First-principles data

aluminium (Al) (Fm-3m, No. 225), helium in an interstitial position (He_i), other low-energy He position, CN = 4 (Al), 1.72 Å to the nearest regular Al lattice site by r2SCAN -> d_min(He-Al) 2.13 Å